Formula	Space group	Case	Method	Remark	Result
SiBiTe3	-	2D form	sX-LDA	-	electron affinity 4.15 eV
rhombohedral Cd5MgS6	R3	point defect Cu_Cd (site 3 of 3), sublattice concentration 1/20	r2SCAN+D3(BJ)	-	net spin moment of the cell 1 μB; largest spin moment on one atom 0.450 μB
orthorhombic NiNb5(100)	Cmmm	film thickness 9.1 Å	DFT-r2SCAN	-	work function 4.35 eV
monoclinic AsOF	P21	neutral point defect H_i, 36 atoms per supercell	HSE06+D3(BJ)	doubtful	calculated widest gap near the Fermi level 2.515 eV